Calculated properties

According to GGA-PBEsol, Mg-doped m-Hf0.5Zr0.5O2 (P21/c), 6.25 cat% Mg, with 3.12% compensating O vacancies (in-plane lattice fixed to the polar phase's (001) plane at +2% biaxial strain, most stable orientation of this phase, one Hf15Zr15Mg2O62 special quasirandom structure) (remark: not checked against measurements) has a mean static permittivity (at fixed strain) of 18.6, a static permittivity normal to the film (at fixed strain, with its long axis in the film's plane and its twofold axis in the film's plane) of 20.3, a mean optical permittivity of 4.96, a lowest principal static permittivity (at fixed strain) of 16.2, a middle principal static permittivity (at fixed strain) of 19.1 and a highest principal static permittivity (at fixed strain) of 20.3. At the r2SCAN+rVV10 level, tetragonal P42/nmc Hf0.5Zr0.5O2 with Si substituting 9.38% of the cations (σ = 0, single SQS configuration, Zr15Hf14Si3O64) (remark: this method missed its lab check; the tetragonal cell is distorted, and is tetragonal only on average; the cell is held, and may deform if free) shows a mean static permittivity (at fixed strain) of 44.2, a lowest principal static permittivity (at fixed strain) of 18.3, a middle principal static permittivity (at fixed strain) of 39.2 and a highest principal static permittivity (at fixed strain) of 75.0. At the r2SCAN+rVV10 with PBEsol's Born charges and ε∞ level, a (111) superlattice of perovskite SrTiO3 and SrZrO3 (1 and 1 cation planes in turn, stress-free, space group P21/c, pseudocubic axes a ≤ b ≤ c, single domain at 0 K and fixed strain) (remark: this method missed its lab check; omits the quantum motion that keeps real SrTiO3 non-polar) shows a mean static permittivity of 67.1, a static permittivity normal to the layers of 62.3, a static permittivity along a of 67.0, a static permittivity along b of 67.1 and a static permittivity along c of 67.1. At the GGA-PBEsol level, rutile TiO2 with 4 Ge for Ti in 8 formula units (one quasi-random cell, stress-free, space group Cm, the ideal rutile cell's axes a ≤ b, single domain at 0 K and fixed strain) (remark: the same calculation in r2SCAN+rVV10 missed its lab check; the cell is polar, so this may be a frozen ferroelectric's response; undoped rutile TiO2 comes out much too soft) shows a mean static permittivity of 43.3, a static permittivity along a of 45.3, a static permittivity along b of 45.3 and a static permittivity along c of 39.3. At the GGA-PBEsol level, Sc-doped m-HfO2 (P21/c), 6.25 cat% Sc, with 1.56% compensating O vacancies (in-plane lattice fixed to the polar phase's (111) plane at -1% biaxial strain, most stable orientation of this phase, one Hf30Sc2O63 special quasirandom structure) (remark: not checked against measurements; the monoclinic phase is strongly distorted) shows a mean static permittivity (at fixed strain) of 22.0, a static permittivity normal to the film (at fixed strain, with its long axis at about 55° to the film's normal, its twofold axis at about 55° to the film's normal and the normal within its acute angle) of 21.2, a mean optical permittivity of 4.91, a lowest principal static permittivity (at fixed strain) of 15.8, a middle principal static permittivity (at fixed strain) of 21.4 and a highest principal static permittivity (at fixed strain) of 29.0. According to r²SCAN, monoclinic (P21/c) Hf0.5Zr0.5O2 with La on 3.12% of the cation sites, Y on 3.12% of the cation sites and compensating vacancies on 1.56% of the O sites (stress-free, one quasi-random Hf15Zr15LaYO63 cell) has a mean static permittivity (at fixed strain) of 19.3, a lowest principal static permittivity (at fixed strain) of 16.3, a middle principal static permittivity (at fixed strain) of 20.3 and a highest principal static permittivity (at fixed strain) of 21.3. According to GGA-PBEsol, polar o-ZrO2 with 6.25% of the cations replaced by Er and 1.56% of the O sites left vacant as compensation ((001)-oriented film at 0% biaxial strain, single Zr30Er2O63 special quasirandom structure) (remark: not checked against measurements) has a mean static permittivity (at fixed strain) of 26.4, a static permittivity normal to the film (at fixed strain) of 28.7, a mean optical permittivity of 5.42, a static permittivity along the long axis a (at fixed strain) of 22.3, a static permittivity along b (at fixed strain) of 28.2 and a static permittivity along the polar axis c (at fixed strain) of 28.7. At the GGA-PBEsol level, monoclinic HfO2 in P21/c symmetry with an Ce fraction of 12.5% on the cation sites, dopants occupying neighbouring cation planes in turn, the planes normal to c of the polar phase (Hf28Ce4O64 periodic cell, no epitaxial constraint, relaxed lattice) shows a mean static permittivity (at fixed strain) of 20.1, a lowest principal static permittivity (at fixed strain) of 17.0, a middle principal static permittivity (at fixed strain) of 20.7 and a highest principal static permittivity (at fixed strain) of 22.7. According to r2SCAN+rVV10, P21/c HfO2 with 12.5% of the cations replaced by Lu and 12.5% by Ta (σ = 0, single SQS configuration, Hf24Lu4Ta4O64) has a mean static permittivity (at fixed strain) of 18.1, a lowest principal static permittivity (at fixed strain) of 14.7, a middle principal static permittivity (at fixed strain) of 18.9 and a highest principal static permittivity (at fixed strain) of 20.7. According to HSE, polar o-ZrO2 with 3.12% of the cations replaced by Be and 1.56% of the O sites left vacant as compensation (σ = 0, single SQS configuration, Zr31BeO63) has a mean static permittivity (at fixed strain) of 27.2, a static permittivity along the long axis a (at fixed strain) of 21.8, a static permittivity along b (at fixed strain) of 27.5 and a static permittivity along the polar axis c (at fixed strain) of 32.3. According to r2SCAN+rVV10 with PBEsol's Born charges and ε∞, BaTiO3 perovskite ((001) film at -1% biaxial strain, space group Cm, pseudocubic axes a ≤ b, single domain at 0 K and fixed strain) (remark: this method missed its lab check; functionals give different space groups; the cell is polar, so this may be a frozen ferroelectric's response) has a mean static permittivity of 83.1, a static permittivity normal to the film of 29.0, a static permittivity along a of 109, a static permittivity along b of 111 and a static permittivity along c of 28.9. According to r²SCAN, tetragonal (P42/nmc) ZrO2 with Te on 12.5% of the cation sites (stress-free, one quasi-random Zr28Te4O64 cell) (remark: the same calculation in r2SCAN+rVV10 missed its lab check; the tetragonal cell is distorted, and is tetragonal only on average; the cell is held, and may deform if free) has a mean static permittivity (at fixed strain) of 48.7, a lowest principal static permittivity (at fixed strain) of 21.3, a middle principal static permittivity (at fixed strain) of 56.4 and a highest principal static permittivity (at fixed strain) of 68.6. At the r2SCAN+rVV10 level, tetragonal P42/nmc ZrO2 with Ge substituting 9.38% of the cations (σ = 0, single SQS configuration, Zr29Ge3O64) (remark: this method missed its lab check; the cell is held, and may deform if free) shows a mean static permittivity (at fixed strain) of 37.1, a lowest principal static permittivity (at fixed strain) of 19.3, a middle principal static permittivity (at fixed strain) of 42.4 and a highest principal static permittivity (at fixed strain) of 49.8. At the HSE level, monoclinic (P21/c) HfO2 with Sm on 18.8% of the cation sites and compensating vacancies on 4.69% of the O sites (stress-free, one quasi-random Hf26Sm6O61 cell) shows a mean static permittivity (at fixed strain) of 17.1, a lowest principal static permittivity (at fixed strain) of 15.2, a middle principal static permittivity (at fixed strain) of 17.5 and a highest principal static permittivity (at fixed strain) of 18.4. According to LDA, monoclinic (P21/c) HfO2 with Si on 6.25% of the cation sites (clamped to the polar phase's (001) plane at -2% biaxial strain, in its own lowest orientation, one quasi-random Hf30Si2O64 cell) (remark: not checked against measurements) has a mean static permittivity (at fixed strain) of 17.3, a static permittivity normal to the film (at fixed strain, with its long axis along the film's normal and its twofold axis in the film's plane) of 14.7, a mean optical permittivity of 4.96, a lowest principal static permittivity (at fixed strain) of 14.5, a middle principal static permittivity (at fixed strain) of 18.3 and a highest principal static permittivity (at fixed strain) of 19.2. According to LDA, Be-doped m-Hf0.5Zr0.5O2 (P21/c), 3.12 cat% Be, with 1.56% compensating O vacancies (in-plane lattice fixed to the polar phase's (111) plane at +2% biaxial strain, most stable orientation of this phase, one Zr16Hf15BeO63 special quasirandom structure) (remark: not checked against measurements) has a mean static permittivity (at fixed strain) of 19.4, a static permittivity normal to the film (at fixed strain, with its long axis at about 55° to the film's normal, its twofold axis at about 55° to the film's normal and the normal within its obtuse angle) of 19.5, a mean optical permittivity of 5.22, a lowest principal static permittivity (at fixed strain) of 16.9, a middle principal static permittivity (at fixed strain) of 20.3 and a highest principal static permittivity (at fixed strain) of 21.1. At the GGA-PBEsol level, the 8-formula-unit CaTiO3 perovskite supercell with 6 Hf substituted for Ti (1 SQS cell, unstressed, sp. gr. P1, a_pc ≤ b_pc ≤ c_pc, monodomain, 0 K, const. strain) (remark: the same calculation in r2SCAN+rVV10 missed its lab check; the cell is polar, so this may be a frozen ferroelectric's response; r2SCAN+rVV10 overestimates undoped CaTiO3's permittivity) shows a mean static permittivity of 40.4, a static permittivity along a of 57.1, a static permittivity along b of 37.5 and a static permittivity along c of 26.6. According to HSE, the tetragonal (P42/nmc) phase of Hf0.5Zr0.5O2 doped with Er on 6.25% of cation sites, with 1.56% of the O sites vacant for charge compensation (σ = 0, single SQS configuration, Hf15Zr15Er2O63) (remark: the same calculation in r2SCAN+rVV10 missed its lab check) has a mean static permittivity (at fixed strain) of 50.3, a lowest principal static permittivity (at fixed strain) of 20.6, a middle principal static permittivity (at fixed strain) of 58.7 and a highest principal static permittivity (at fixed strain) of 71.6. At the r2SCAN+rVV10 level, monoclinic (P21/c) HfO2 with Y on 6.25% of the cation sites, compensating vacancies on 1.56% of the O sites and uncompensated vacancies on 3.12% of the O sites (stress-free, one quasi-random Hf30Y2O61 cell) (remark: not checked against measurements) shows a mean static permittivity (at fixed strain) of 17.6, a mean optical permittivity of 4.93, a lowest principal static permittivity (at fixed strain) of 14.8, a middle principal static permittivity (at fixed strain) of 18.3 and a highest principal static permittivity (at fixed strain) of 19.5. At the r2SCAN+rVV10 level, the tetragonal (P42/nmc) phase of Hf0.5Zr0.5O2 doped with Sr on 3.12% of cation sites, with 1.56% of the O sites vacant for charge compensation (in-plane lattice fixed to the polar phase's (001) plane at +1% biaxial strain, most stable orientation of this phase, one Zr16Hf15SrO63 special quasirandom structure) (remark: this method missed its lab check; the tetragonal cell is distorted, and is tetragonal only on average) shows a mean static permittivity (at fixed strain) of 36.9, a static permittivity normal to the film (at fixed strain, with its fourfold axis in the film's plane) of 51.1, a lowest principal static permittivity (at fixed strain) of 18.8, a middle principal static permittivity (at fixed strain) of 33.8 and a highest principal static permittivity (at fixed strain) of 58.0. According to LDA, LaScO3 perovskite (film orientation (110), biaxial strain +2%, space group Pnma (No. 62), pseudocubic frame with a ≤ b, single domain, temperature 0 K, constant strain) (remark: not checked against measurements) has a mean static permittivity of 31.7, a static permittivity normal to the film of 31.4, a static permittivity along a of 29.9, a static permittivity along b of 29.9 and a static permittivity along c of 35.4. According to HSE, Si:ZrO2, tetragonal P42/nmc, 6.25% cation-site substitution with 1.56% O-site vacancies that are not charge-compensated (σ = 0, single SQS configuration, Zr30Si2O63) (remark: the same calculation in r2SCAN+rVV10 missed its lab check; the tetragonal cell is distorted, and is tetragonal only on average) has a mean static permittivity (at fixed strain) of 37.1, a lowest principal static permittivity (at fixed strain) of 21.5, a middle principal static permittivity (at fixed strain) of 39.7 and a highest principal static permittivity (at fixed strain) of 50.1. According to r2SCAN+rVV10 with PBEsol's Born charges and ε∞, rutile TiO2 with 2 Dy for Ti and 1 O vacancy in 16 formula units (lowest arrangement found, stress-free, space group P1, the ideal rutile cell's axes a ≤ b, single domain at 0 K and fixed strain) (remark: this method missed its lab check; the rutile cell is partly reconstructed; the rutile cell can't hold a distortion that may lower it; the cell is polar, so this may be a frozen ferroelectric's response; undoped rutile TiO2 comes out much too soft) has a mean static permittivity of 83.7, a static permittivity along a of 67.8, a static permittivity along b of 62.6 and a static permittivity along c of 121. At the GGA-PBEsol level, the 8-formula-unit BaTiO3 perovskite supercell with 6 Hf substituted for Ti (single quasirandom supercell, lattice fixed at its zero-stress parameters, P4mm phase, a ≤ b ≤ c in pseudocubic notation, single-domain state at 0 K) (remark: the same calculation in r2SCAN+rVV10 missed its lab check; the cell is polar, so this may be a frozen ferroelectric's response; its symmetry isn't settled) shows a mean static permittivity of 69.6, a static permittivity along a of 85.5, a static permittivity along b of 85.5 and a static permittivity along c of 37.9. At the GGA-PBEsol level, Hf0.5Zr0.5O2:Si (polar orthorhombic, Pca2_1) with Si on 6.25% of cation sites and 3.12% of O sites vacant, the vacancies uncompensated (σ = 0, single SQS configuration, Hf15Zr15Si2O62) (remark: not checked against measurements; the polar phase is strongly distorted) shows a mean static permittivity (at fixed strain) of 27.9, a mean optical permittivity of 5.58, a static permittivity along the long axis a (at fixed strain) of 20.4, a static permittivity along b (at fixed strain) of 30.0 and a static permittivity along the polar axis c (at fixed strain) of 33.3. According to LDA, CaHfO3 perovskite ((110)-oriented film under 0% biaxial strain, space group P-1, pseudocubic axes with a ≤ b, single domain, 0 K, constant strain) (remark: not checked against measurements) has a mean static permittivity of 30.7, a static permittivity normal to the film of 35.0, a static permittivity along a of 43.4, a static permittivity along b of 24.5 and a static permittivity along c of 24.1. According to r2SCAN+rVV10, polar orthorhombic (Pca21) ZrO2 with Al on 6.25% of the cation sites and compensating vacancies on 1.56% of the O sites ((001) film at -1% biaxial strain, one quasi-random Zr30Al2O63 cell) (remark: not checked against measurements) has a mean static permittivity (at fixed strain) of 28.9, a static permittivity normal to the film (at fixed strain) of 39.4, a mean optical permittivity of 4.95, a static permittivity along the long axis a (at fixed strain) of 20.9, a static permittivity along b (at fixed strain) of 26.4 and a static permittivity along the polar axis c (at fixed strain) of 39.4. At the r2SCAN+rVV10 level, Zn- and W-codoped o-ZrO2 (Pca2₁), Zn at 3.12% and W at 3.12% of the cation sublattice (σ = 0, single SQS configuration, Zr30ZnWO64) shows a mean static permittivity (at fixed strain) of 26.2, a static permittivity along the long axis a (at fixed strain) of 22.1, a static permittivity along b (at fixed strain) of 28.0 and a static permittivity along the polar axis c (at fixed strain) of 28.4. At the GGA-PBEsol level, SrTiO3 perovskite ((111) film at 0% biaxial strain, space group Cc, pseudocubic axes a ≤ b ≤ c, single domain at 0 K and fixed strain) (remark: the same calculation in r2SCAN+rVV10 missed its lab check; functionals disagree over twofold along one direction; functionals disagree on whether it's polar; the cell is polar, so this may be a frozen ferroelectric's response; its symmetry isn't settled; omits the quantum motion that keeps real SrTiO3 non-polar) shows a mean static permittivity of 303, a static permittivity normal to the film of 161, a static permittivity along a of 282, a static permittivity along b of 307 and a static permittivity along c of 319. At the r²SCAN level, monoclinic (P21/c) Hf0.25Zr0.75O2 with Ce on 6.25% of the cation sites (stress-free, one quasi-random Zr23Hf7Ce2O64 cell) shows a mean static permittivity (at fixed strain) of 20.4, a lowest principal static permittivity (at fixed strain) of 17.0, a middle principal static permittivity (at fixed strain) of 21.2 and a highest principal static permittivity (at fixed strain) of 23.0. At the HSE level, P21/c ZrO2 with 3.12% of the cations replaced by Y and 3.12% by Nb (σ = 0, single SQS configuration, Zr30YNbO64) shows a mean static permittivity (at fixed strain) of 19.6, a lowest principal static permittivity (at fixed strain) of 16.4, a middle principal static permittivity (at fixed strain) of 20.4 and a highest principal static permittivity (at fixed strain) of 22.2. At the GGA-PBEsol level, polar orthorhombic (Pca21) ZrO2 with Mg on 3.12% of the cation sites and compensating vacancies on 1.56% of the O sites ((001) film at +1% biaxial strain, one quasi-random Zr31MgO63 cell) (remark: not checked against measurements) shows a mean static permittivity (at fixed strain) of 27.3, a static permittivity normal to the film (at fixed strain) of 28.9, a mean optical permittivity of 5.42, a static permittivity along the long axis a (at fixed strain) of 23.0, a static permittivity along b (at fixed strain) of 30.0 and a static permittivity along the polar axis c (at fixed strain) of 28.9.